DFT results

r²SCAN predicts that monoclinic Sr₂La₁₄Cu₅Zn₃O₃₂ (space group Pm) has a magnetic polarization J of 0.028 T and a spin polarization at the Fermi level of -52 %.
r²SCAN gives orthorhombic RbLiGaF₆ (space group Imma) a magnetic moment of 0.11 μB/atom.
r²SCAN predicts that monoclinic MnZr₂S₄ (space group Cm) has a formation energy per atom of -1.58 eV atom⁻¹.
r²SCAN predicts that orthorhombic ScW₅Mo₆ (space group Immm) has a bandwidth of hyperbolic dispersion of 0.00 eV and a mean ε2 over 800–2500 nm (interband only, no Drude term) of 40.
r2SCAN+U gives triclinic MnP₂O₇ (space group P-1) an average Bader volume of Mn of 6.5 Å³, an average Bader volume of P of 2.8 Å³ and an average Bader volume of O of 14.6 Å³.
r2SCAN+U predicts that orthorhombic AgNiF₄ (space group Cmmm) has a plasma frequency of 1.21 eV, a vF,rms of 2.06 ×10⁵ m/s, a ρ·λ of 71.4 ×10⁻¹⁶ Ω m², an ωp,min of 1.05 eV, a Drude plasma energy (maximum over directions) of 1.47 eV and a resistivity scaling figure of merit ρλ for the best axis of 49.5 ×10⁻¹⁶ Ω m².
r²SCAN predicts that Y4AlGe4 (space group C2/m) has a stiffness matrix element C11 of 176 GPa, a stiffness matrix element C12 of 46.6 GPa, a stiffness matrix element C13 of 32.5 GPa, a stiffness matrix element C22 of 152 GPa, a stiffness matrix element C23 of 61.7 GPa and a stiffness matrix element C33 of 146 GPa.
r²SCAN predicts that NiPtCuAl (space group F-43m) has an aluminum 3p occupation number per atom of 2.5 and an occupied Al 3p band center relative to the Fermi level of -4.50 eV.
HSE06 predicts that MnTa4Se8 (space group F-43m) has a calculated direct band gap of 0.79 eV and a calculated SOC-corrected band gap of 0.78 eV.
r2SCAN+rVV10 shifted to the HSE06 gap gives C12H15NO2 (space group P21) a photon energy at which the direct absorption coefficient reaches 1 μm⁻¹ of 5.29 eV, a calculated E_onset − Eg of 0.01 eV, a photon energy at which the direct absorption coefficient reaches 10 μm⁻¹ of 5.34 eV, a 589 nm absorption coefficient due to k-conserving transitions of 0.00 per μm and an ideal solar cell efficiency η (thickness L = 0.5 μm, direct absorption) of 0.0 %.
r2SCAN+rVV10 predicts that monoclinic Ag₂Bi₂NpS₆ (space group C2/m) has an electron density-of-states effective mass of 7.8 mₑ, a conduction band effective density of states Nc at room temperature of 5.4e+20 cm^-3, a spacing of the two lowest conduction bands in the spin channel of the CBM of 0.01 eV, a hole effective mass mh* of 0.56 mₑ, a mdh* of 0.85 mₑ and a VB effective density of states at room temperature of 2e+19 cm^-3.
r2SCAN with spin–orbit coupling predicts that Ca2ZrTiGe2O10 (space group P-1) has a spin splitting of the valence band of 0.00 meV, a spin-splitting parameter α of the valence band of 0.00 eV Å, a CB spin splitting of 0.00 meV and a CB spin-splitting coefficient α of 0.00 eV Å.